A surface O atom (bonded to 3 Hf, and to Si of the adsorbate; 1.2 Å below the adsorbate-free surface's top heavy atom) beside intact adsorbed SiH4 on hydroxylated monoclinic HfO$_{2}$ ($\bar{1}$11) facet with 2.3 terminal OH and 2.3 μ-OH groups per nm² (0.76 nm⁻² coverage) was studied in r2SCAN+rVV10, where its O-Hf bond length (min) equals 2.25 Å, its d$_{max}$(O–Hf) equals 2.38 Å and its length of the O-Si bond to the adsorbed species equals 1.71 Å.